Calculated properties

With SOGGA, we obtain for SrSn2TeS2 (C2) (remark: doubtful: it includes the strain energy of another functional's geometry) an enthalpy of mixing ΔH_mix from the Immm end members SrSn2Te3 and SrSn2S3 of 35.46 meV atom⁻¹.